DFT results

La2OCl in R-3m was studied in DFT (PBEsol), where its bulk modulus equals 86 GPa. Ti2Co2Cu in Immm was studied in r2SCAN meta-GGA, where its lowest optical phonon at the zone centre (negative if imaginary) equals 103.6 cm⁻¹.